{"formula": "rubidium scandium oxide RbScO2", "sg": "I-42d", "case": "(1 1 0) surface plane, 6.3 Å thick film", "xc": "GGA-PBEsol", "valence band maximum below the vacuum level [eV]": 4.33}
{"formula": "molybdenum rhenium selenide MoReSe4", "sg": "Cm", "xc": "r2SCAN+D3(BJ)", "density of states N(E) averaged over approximately EF ± 0.2 eV [states/eV per atom]": 0.448}
{"formula": "SnSiS3", "sg": "R3c", "xc": "rev-vdW-DF2", "calculated energy band gap [eV]": 0.92}
{"formula": "H2MnPO5", "sg": "P-1", "xc": "HLE17", "cell spin magnetic moment [μ_B]": 15.98, "max. atomic spin moment ms [μ_B]": 3.886}
{"formula": "Rh (elemental rhodium)", "case": "(0 0 1) surface plane, 17.0 Å thick film", "xc": "optB88-vdW", "remark": "doubtful: it includes the strain energy of another functional's geometry", "E_surf [J/m^2]": 2.65}
{"formula": "MgHfRhGa", "sg": "F-43m", "case": "Zn substituting for Ga, 1 in 8", "xc": "HSE", "density of states N(E) averaged over approximately EF ± 0.4 eV [states/eV per atom]": 0.392}
{"formula": "Pt-Cu-Zn compound Pt2Cu3Zn3", "sg": "Pmmm", "case": "neutral Zn monovacancy (V_{Zn}) (site 2 of 3), relative to the pure elements, supercell of 32 atoms", "xc": "HSE", "remark": "doubtful: it includes the strain energy of another functional's geometry", "formation energy E_f [eV]": 1.02}
{"formula": "SnTl2F2Br4", "sg": "C2/m", "xc": "HSE06+BSE", "Eb (lowest direct exciton) [eV]": 0.686}
{"formula": "Ca2IrGaO6", "sg": "C2/m", "case": "Ge substituting for Ga, 1 in 4", "xc": "HSE", "substitution energy E_sub [eV]": 0.17}
{"formula": "Y-Pt-Cu compound YPt2Cu", "sg": "P4/mmm", "case": "neutral Pt monovacancy (V_{Pt}), relative to the pure elements, supercell of 32 atoms", "xc": "r2SCAN+SOC", "remark": "doubtful: it includes the strain energy of another functional's geometry", "formation energy E_f [eV]": 2.01}
{"formula": "Sc6ZrS8", "sg": "Fm-3m", "case": "neutral Zr-on-Sc antisite, 30-atom cell, from the pure elements", "xc": "HSE", "remark": "doubtful: it includes the strain energy of another functional's geometry", "formation energy E_f [eV]": 0.97}
{"formula": "A15 IrNb3", "case": "Li dopant on an Ir site (Li_{Ir}), 1 out of 8", "xc": "PET-MAD-S 1.6 (machine-learned potential)", "substitution energy E_sub [eV]": 3.09}
{"formula": "PtSeTe", "sg": "C2/m", "case": "neutral Te-on-Se antisite (site 2 of 2), 36-atom cell, from the pure elements", "xc": "rVV10", "formation energy E_f [eV]": 0.00}
{"formula": "Nb-W-Mo compound NbW4Mo", "sg": "P3m1", "case": "(11-20) surface plane, 6.7 Å thick film", "xc": "r²SCAN", "remark": "doubtful", "density of states N(E) averaged over approximately EF ± 0.2 eV [states/eV per atom]": 0.810}
{"formula": "TaCsP2O8", "sg": "C2/m", "case": "neutral Cs monovacancy (V_{Cs}), supercell size: 48 atoms", "xc": "r²SCAN", "remark": "doubtful", "cell spin magnetic moment [μ_B]": 1}
{"formula": "UAs (uranium monoarsenide)", "sg": "Pm-3m", "case": "(1 1 0) surface plane, 9.8 Å thick film", "xc": "GGA-PBEsol", "E_surf [J/m^2]": 1.16}
{"formula": "Au2Sr2PAs", "sg": "P-6m2", "case": "(11-20) surface plane, 11.0 Å thick film", "xc": "sX-LDA", "conduction band minimum below the vacuum level [eV]": 3.84}
{"formula": "Ti-Sn compound Ti3Sn", "sg": "Pm-3m", "case": "Mg dopant on a Ti site (Mg_{Ti}), 1 out of 24", "xc": "r²SCAN", "substitution energy E_sub [eV]": 0.39}
{"formula": "strontium nickel aluminum germanide Sr3NiAl3Ge2", "sg": "P-62m", "case": "Sn dopant on an Al site (Sn_{Al}), 5.56% Sn doping", "xc": "r²SCAN", "lattice parameter along the a axis [angstrom]": 7.230, "length of lattice vector c [angstrom]": 4.519, "mean dopant–neighbour distance over the 6 closest atoms [angstrom]": 2.922, "relative change in mean atomic volume [%]": 0.604}
{"formula": "TaNbW2", "sg": "P4/mmm", "case": "Zr substituting for Nb, 1 in 8", "xc": "HSE", "density of states N(E) averaged over approximately EF ± 0.4 eV [states/eV per atom]": 0.704}
{"formula": "yttrium gallium selenide YGaSe2", "sg": "R-3m", "case": "(11-20) surface plane, 4.0 Å thick film", "xc": "GGA-PBEsol", "E_surf [J/m^2]": 0.54}
{"formula": "Sc-Pt-Ni-Ga compound ScPtNiGa", "sg": "P63mc", "xc": "HISS+SOC", "density of states N(E) averaged over approximately EF ± 0.2 eV [states/eV per atom]": 0.493}
{"formula": "manganese germanide Mn3Ge", "sg": "Pm-3m", "case": "(3 1 1) surface plane, 5.4 Å thick film", "xc": "r²SCAN", "net magnetic moment μ [μB per atom]": 2.86}
{"formula": "MgS (magnesium monosulfide)", "sg": "P42/mnm", "case": "(1 0 0) surface plane, 10.2 Å thick film", "xc": "GGA-PBEsol", "conduction band minimum below the vacuum level [eV]": 3.29}